Simulation summary

Sr4Zr3TiO12 (strontium zirconium titanium oxide) (space group P-1, No. 2), Ti-site vacancy, growth conditions giving the lowest defect formation energy
functional: r2SCAN with HSE06 band edges
E_form (EF at midgap): 3.92 eV

C28H16Cu2FeN12 (space group P-1), S on N's site, site 2i at 0.2 0.79 0.02, in equilibrium with the phases into which the crystal would decompose
functional: r2SCAN+rVV10 with HSE06 band edges
E_form (EF at midgap): 3.18 eV

orthorhombic perovskite GaLaO3, Si substituting for Ga, growth conditions giving the lowest defect formation energy
functional: r2SCAN with HSE06 band edges
remark: further charges may be stable
E_form (EF at midgap): 0.46 eV

WMoSe4 (tungsten molybdenum selenide) (space group P-6m2, No. 187), Re substituting for W, growth conditions giving the lowest defect formation energy
functional: r2SCAN+rVV10 with HSE06 band edges
E_form (EF at midgap): 0.63 eV

Sc(TeO3)F (space group Pnna), F vacancy, in the growth that favours it most
functional: r2SCAN with HSE06 band edges
remark: further charges may be stable
E_form (EF at midgap): 2.04 eV

Cu2In2Te3S (space group C2), In on Cu's site, in the growth that favours it most
functional: r2SCAN+rVV10 with HSE06 band edges
remark: further charges may be stable
E_form (EF at midgap): 0.93 eV

kawazulite (Bi2Te2Se), Se antisite on the Bi site, growth conditions giving the lowest defect formation energy
functional: r2SCAN+rVV10 with HSE06 band edges
E_form (EF at midgap): 1.26 eV

Cs2Sn(NH2)6 (space group P-3), Cs vacancy, in equilibrium with the phases into which the crystal would decompose
functional: r2SCAN+rVV10 with HSE06 band edges
remark: further charges may be stable
E_form (EF at midgap): 1.99 eV